Simulation summary

* Zr5Mo in C2/m, monoclinic: PBEsol V/N 20.8 Å³/atom
* Ba3SrAu2O4Cl2 in Cm: r²SCAN ⟨d⟩ from the Cl site to its 18 NNs 3.755 Å
* CaTiAu2Ge in I-4m2, tetragonal: PBEsol lowest optical-branch frequency at the BZ center (negative for an imaginary mode) 62.65 cm⁻¹
* Ga4AlN5 in I-4, tetragonal: HSE06 V/N 11.2 Å³/atom